Calculated properties

crystal  symmetry  case  theory  remark  result
CaZnSn  P6₃/mmc, no. 194  relaxed using the r2SCAN functional  LAK  -  ρλ along the a axis at constant λ 88.9 ×10⁻¹⁶ Ω m²; c-axis ρ₀λ figure of merit in the constant-mean-free-path approximation 260 ×10⁻¹⁶ Ω m²; ratio λ/⟨σ⟩ of mean free path to direction-averaged conductivity (constant λ) 114 ×10⁻¹⁶ Ω m²
Na₃B₂₀  Cmmm, no. 65  r²SCAN geometry, c < a < b setting  LAK  -  ρλ along the a axis at constant λ 22.9 ×10⁻¹⁶ Ω m²; product of bulk resistivity and electron mean free path for current along b, with constant mean free path 65.1 ×10⁻¹⁶ Ω m²; c-axis ρ₀λ figure of merit in the constant-mean-free-path approximation 45.1 ×10⁻¹⁶ Ω m²; ratio λ/⟨σ⟩ of mean free path to direction-averaged conductivity (constant λ) 36.9 ×10⁻¹⁶ Ω m²
Ni₂AuSn₄  R3̄m, no. 166  relaxed using the r2SCAN functional  r2SCAN  -  ρλ along the a axis at constant λ 10.5 ×10⁻¹⁶ Ω m²; c-axis ρ₀λ figure of merit in the constant-mean-free-path approximation 24.1 ×10⁻¹⁶ Ω m²; ratio λ/⟨σ⟩ of mean free path to direction-averaged conductivity (constant λ) 13.0 ×10⁻¹⁶ Ω m²
LiBi  P4/mmm, no. 123  relaxed using the r2SCAN functional  r2SCAN  -  ρλ along the a axis at constant λ 8.41 ×10⁻¹⁶ Ω m²; c-axis ρ₀λ figure of merit in the constant-mean-free-path approximation 16.9 ×10⁻¹⁶ Ω m²; ratio λ/⟨σ⟩ of mean free path to direction-averaged conductivity (constant λ) 10.1 ×10⁻¹⁶ Ω m²
Cs  Fm3̄m, no. 225  relaxed using the r2SCAN functional  LAK  -  ρλ at constant λ 31.6 ×10⁻¹⁶ Ω m²
Mg₂Ir₅AlB₂  P4/mbm, no. 127  relaxed using the r2SCAN functional  r2SCAN  -  ρλ along the a axis at constant λ 21.5 ×10⁻¹⁶ Ω m²; c-axis ρ₀λ figure of merit in the constant-mean-free-path approximation 9.53 ×10⁻¹⁶ Ω m²; ratio λ/⟨σ⟩ of mean free path to direction-averaged conductivity (constant λ) 15.1 ×10⁻¹⁶ Ω m²
IrIn₃  P4₂/mnm, no. 136  relaxed using the r2SCAN functional  LAK  -  ρλ along the a axis at constant λ 57.3 ×10⁻¹⁶ Ω m²; c-axis ρ₀λ figure of merit in the constant-mean-free-path approximation 44.3 ×10⁻¹⁶ Ω m²; ratio λ/⟨σ⟩ of mean free path to direction-averaged conductivity (constant λ) 52.2 ×10⁻¹⁶ Ω m²
YCo₂B₂  I4/mmm, no. 139  -  TASK  not checked against measurements  ρλ along the a axis at constant λ 18.1 ×10⁻¹⁶ Ω m²; c-axis ρ₀λ figure of merit in the constant-mean-free-path approximation 10.1 ×10⁻¹⁶ Ω m²; direction-averaged ρ₀λ product (constant mean free path approximation) 14.3 ×10⁻¹⁶ Ω m²
Ca2SnGe2  P4/mbm  r2SCAN structure  PBEsol  -  ρλ along the a axis at constant λ 17.1 ×10⁻¹⁶ Ω m²; c-axis ρ₀λ figure of merit in the constant-mean-free-path approximation 24.1 ×10⁻¹⁶ Ω m²; ratio λ/⟨σ⟩ of mean free path to direction-averaged conductivity (constant λ) 18.9 ×10⁻¹⁶ Ω m²
Co₂Al₉  P2₁/c, no. 14  relaxed using the r2SCAN functional, a the shortest axis and c the longest  LAK  -  ratio λ/⟨σ⟩ of mean free path to direction-averaged conductivity (constant λ) 27.4 ×10⁻¹⁶ Ω m²
CaPd2Si2  I4/mmm  r2SCAN structure  PBEsol  -  ρλ along the a axis at constant λ 10.8 ×10⁻¹⁶ Ω m²; c-axis ρ₀λ figure of merit in the constant-mean-free-path approximation 11.8 ×10⁻¹⁶ Ω m²; ratio λ/⟨σ⟩ of mean free path to direction-averaged conductivity (constant λ) 11.1 ×10⁻¹⁶ Ω m²
LuNi₂Si₂  I4/mmm, no. 139  -  HSE06  not checked against measurements  ρλ along the a axis at constant λ 11.8 ×10⁻¹⁶ Ω m²; c-axis ρ₀λ figure of merit in the constant-mean-free-path approximation 7.08 ×10⁻¹⁶ Ω m²; direction-averaged ρ₀λ product (constant mean free path approximation) 9.66 ×10⁻¹⁶ Ω m²
CaPdIn  Pnma  r2SCAN structure, axes b < a < c  r2SCAN  -  ρλ along the a axis at constant λ 19.5 ×10⁻¹⁶ Ω m²; product of bulk resistivity and electron mean free path for current along b, with constant mean free path 11.5 ×10⁻¹⁶ Ω m²; c-axis ρ₀λ figure of merit in the constant-mean-free-path approximation 24.1 ×10⁻¹⁶ Ω m²; ratio λ/⟨σ⟩ of mean free path to direction-averaged conductivity (constant λ) 16.7 ×10⁻¹⁶ Ω m²
Lu₂Pd₂Pb  P4/mbm, no. 127  relaxed using the r2SCAN functional  r2SCAN  -  ρλ along the a axis at constant λ 17.9 ×10⁻¹⁶ Ω m²; c-axis ρ₀λ figure of merit in the constant-mean-free-path approximation 10.7 ×10⁻¹⁶ Ω m²; ratio λ/⟨σ⟩ of mean free path to direction-averaged conductivity (constant λ) 14.6 ×10⁻¹⁶ Ω m²
cubic ZrC  -  relaxed using the r2SCAN functional  r2SCAN  -  ρλ at constant λ 32.3 ×10⁻¹⁶ Ω m²
LuNiGe₃  Cmmm, no. 65  r²SCAN geometry, c < a < b setting  HSE06  -  ρλ along the a axis at constant λ 15.2 ×10⁻¹⁶ Ω m²; product of bulk resistivity and electron mean free path for current along b, with constant mean free path 57.7 ×10⁻¹⁶ Ω m²; c-axis ρ₀λ figure of merit in the constant-mean-free-path approximation 16.4 ×10⁻¹⁶ Ω m²; ratio λ/⟨σ⟩ of mean free path to direction-averaged conductivity (constant λ) 20.8 ×10⁻¹⁶ Ω m²